With r2SCAN, we obtain for Ag10InSn [#12] (+3% biaxial strain in the (001) plane) a density of states within about 0.4 eV of the Fermi level of 0.256 states/eV per atom and a mean in-plane stress, positive in tension of 1.094 GPa.
With HISS, we obtain for InBi2Te [#2] a density of states within about 0.4 eV of the Fermi level of 0.219 states/eV per atom.
Calculations on HfZr2B2 [#12] with r2SCAN+SOC yield a density of states within about 0.4 eV of the Fermi level of 0.560 states/eV per atom.
Calculations on Sr2CaAu3Si6 [#12] with PBEsol yield a density of states within about 0.4 eV of the Fermi level of 0.282 states/eV per atom.